## substitutional Cu on the Si sublattice at the (211) twin boundary in C11b MoSi$_{2}$, one solute per 0.85 nm² of boundary area
RPBE results
remark: not checked against measurements
segregation energy from a substitutional site in bulk MoSi2 (negative if bound) (most stable site): -0.90 eV